Computed values

## Ru3Pd on a-HfO2
r²SCAN results
remark: a learned potential made the glass
Φm of the separated electrode: 4.532 eV
work of separation with slabs frozen at the interface geometry: 1.767 J/m^2

## LuTa on a-Al2O3
r²SCAN results
remark: a learned potential made the glass
Φm of the separated electrode: 2.985 eV
work of separation with slabs frozen at the interface geometry: 3.607 J/m^2

## largely disordered La3Zr on a-HfSiO4
r²SCAN results
remark: a learned potential made the glass
Φm of the separated electrode: 2.757 eV
work of separation with slabs frozen at the interface geometry: 3.076 J/m^2

## crystalline Ta3Ag on a-ZrO2
r²SCAN results
remark: a learned potential made the glass
Φm of the separated electrode: 4.385 eV
work of separation with slabs frozen at the interface geometry: 3.440 J/m^2

## Cr3Ir on a-Al2O3
r²SCAN results
remark: a learned potential made the glass
Φm of the separated electrode: 4.293 eV
work of separation with slabs frozen at the interface geometry: 2.378 J/m^2

## calcium on a-ZrO2
r²SCAN results
remark: a learned potential made the glass
Φm of the separated electrode: 2.894 eV

## Tl3Nb on a-ZrO2
r²SCAN results
remark: a learned potential made the glass
Φm of the separated electrode: 3.634 eV
work of separation with slabs frozen at the interface geometry: 0.448 J/m^2

## crystalline W3Mo on a-ZrO2, with 2 O/nm² at the interface
r²SCAN results
remark: a learned potential made the glass
Φm of the separated electrode: 4.982 eV
work of separation with slabs frozen at the interface geometry: 3.304 J/m^2

## BaHf on amorphous HfO2
r²SCAN results
remark: a learned potential made the glass
Φm of the separated electrode: 2.456 eV
work of separation with slabs frozen at the interface geometry: 2.405 J/m^2

## SnTi on a-Al2O3
r²SCAN results
remark: a learned potential made the glass
Φm of the separated electrode: 4.181 eV
work of separation with slabs frozen at the interface geometry: 0.758 J/m^2

## crystalline Ti3Zn on a-ZrO2, with 2 O/nm² at the interface
r²SCAN results
remark: a learned potential made the glass
Φm of the separated electrode: 3.904 eV
work of separation with slabs frozen at the interface geometry: 4.484 J/m^2

## Re3Nb on amorphous ZrO2
r²SCAN results
remark: a learned potential made the glass
Φm of the separated electrode: 4.019 eV
work of separation with slabs frozen at the interface geometry: 3.133 J/m^2

## crystalline Mo3AlN4 on a-HfO2, with 2 O/nm² at the interface
r²SCAN results
remark: a learned potential made the glass
Φm of the separated electrode: 4.878 eV
work of separation with slabs frozen at the interface geometry: 3.832 J/m^2

## Zn3Si on a-ZrO2
r²SCAN results
remark: a learned potential made the glass
Φm of the separated electrode: 4.234 eV
work of separation with slabs frozen at the interface geometry: 1.069 J/m^2

## Pt3Hf on a-ZrO2
r²SCAN results
remark: a learned potential made the glass
Φm of the separated electrode: 4.464 eV
work of separation with slabs frozen at the interface geometry: 2.142 J/m^2

## CoNi on a-HfSiO4
r²SCAN results
remark: a learned potential made the glass
Φm of the separated electrode: 4.366 eV
work of separation with slabs frozen at the interface geometry: 1.048 J/m^2